Calculations on ZrTiTa2Nb4Ge4 (I4mm) with AM05 (remark: doubtful: it includes the strain energy of another functional's geometry) yield an E_mix (ref. TiTaNb2Ge2 and ZrTaNb2Ge2, both P4mm) of 5.370 meV/atom.